Computed values

α-quartz SiO2 [P3221], Zr on Si's site next to a vacancy of O, in its lowest form at each charge by HSE06 (remark: the supercell may bias an open shell's anisotropy; not checked against measurements) -> rate of change of the formation energy with equibiaxial tensile strain in (001), charge -1, Fermi level at the top of the valence band -74 meV/%, dE_f/dε for uniaxial stress ∥ [100] (ε > 0 in tension, q = -1, EF = E_VBM, min. over orientations) -61 meV/%, formation energy change per unit tensile strain under [100] uniaxial stress, highest value over orientations, q = -1, EF at the valence band maximum -13 meV/%
rutile tin dioxide, Co_Sn, in its lowest form at each charge by r2SCAN (remark: the supercell may bias an open shell's anisotropy; not checked against measurements) -> rate of change of the formation energy with equibiaxial tensile strain in (001), charge -1, Fermi level at the top of the valence band 47 meV/%, linear coefficient of E_f(ε) for uniaxial stress in the [100] direction, ε > 0 in tension, charge state -1, εF at the VBM 9 meV/%
monoclinic hafnia [P21/c, no. 14], nearest-neighbor In_Hf–Li_i pair, in its lowest form at each charge by DD-r2SCAN (remark: the supercell may bias an open shell's anisotropy; not checked against measurements) -> rate of change of the formation energy with equibiaxial tensile strain in (001), charge +1, Fermi level at the top of the valence band -95 meV/%, linear coefficient of E_f(ε) for uniaxial stress in the [100] direction, ε > 0 in tension, charge state +1, εF at the VBM -54 meV/%
ordered Hf0.5Zr0.5O2 [Pc, no. 7], nearest-neighbor Si_Hf–W_Hf pair, an ordered alloy, in its lowest form at each charge by DD-r2SCAN (remark: the supercell may bias an open shell's anisotropy; not checked against measurements) -> rate of change of the formation energy with equibiaxial tensile strain in (001), charge +1, Fermi level at the top of the valence band -49 meV/%, linear coefficient of E_f(ε) for uniaxial stress in the [100] direction, ε > 0 in tension, charge state +1, εF at the VBM -88 meV/%
cubic scandia [Ia-3, no. 206], nearest-neighbor Al_Sc–N_O pair, in its lowest form at each charge by r2SCAN (remark: the supercell may bias an open shell's anisotropy; not checked against measurements) -> (dE_f/dε_∥)_min over orientations, (001) biaxial strain, tension positive, q = +2, EF = E_VBM -58 meV/%, upper bound over defect orientations of the formation energy change per unit tensile biaxial strain in the (001) plane, charge +2, Fermi level at VBM 122 meV/%, dE_f/dε for uniaxial stress ∥ [110] (ε > 0 in tension, q = +2, EF = E_VBM, min. over orientations) -68 meV/%, formation energy change per unit tensile strain under [110] uniaxial stress, highest value over orientations, q = +2, EF at the valence band maximum 85 meV/%
cubic calcium fluoride, nearest-neighbor La_Ca–V_Ca pair, in its lowest form at each charge by HSEsol (remark: the supercell may bias an open shell's anisotropy; not checked against measurements) -> lowest (most negative or least positive) strain derivative of the formation energy among defect orientations, (001) biaxial tension, q = 0 -159 meV/%, biaxial strain coefficient of the defect formation energy ((001) plane, tensile positive), highest value over all orientations, charge state 0 -106 meV/%, strain derivative of the defect formation energy for uniaxial stress along [110] (tensile strain positive), charge state 0, minimum over defect orientations -54 meV/%, strain sensitivity of the defect formation energy under [110] uniaxial tensile stress, signed maximum over orientations (q = 0) -29 meV/%
beta-Si3N4 [P63/m], Mg on Si's site next to Si on N's site, in its lowest form at each charge by DD-r2SCAN (remark: the supercell may bias an open shell's anisotropy; not checked against measurements) -> strain derivative of the formation energy in charge state 0 under tensile biaxial strain in the (001) plane -364 meV/%, strain derivative of the defect formation energy for uniaxial stress along [100] (tensile strain positive), charge state 0, minimum over defect orientations -178 meV/%, strain sensitivity of the defect formation energy under [100] uniaxial tensile stress, signed maximum over orientations (q = 0) -65 meV/%
corundum (aluminum oxide), nearest-neighbor Cl_O–Si_Al pair, in its lowest form at each charge by r2SCAN (remark: the supercell may bias an open shell's anisotropy; not checked against measurements) -> rate of change of the formation energy with equibiaxial tensile strain in (001), charge -1, Fermi level at the top of the valence band -737 meV/%, dE_f/dε for uniaxial stress ∥ [100] (ε > 0 in tension, q = -1, EF = E_VBM, min. over orientations) -318 meV/%, formation energy change per unit tensile strain under [100] uniaxial stress, highest value over orientations, q = -1, EF at the valence band maximum -208 meV/%